DFT results

Within HSE06+D3, rhombohedral As2TeSe2 in R-3m is found to have a calculated band gap of 0.39 eV. As measured, As2TeSe2 (amorphous) has an optical gap of 1.0 eV (298 K, photon energy where absorption coefficient is about 8 cm-1, optical transmission).
monoclinic Mg6(NO3)(OH)7F4 in P2_1 was studied in HSE06, where its calculated band gap equals 3.45 eV.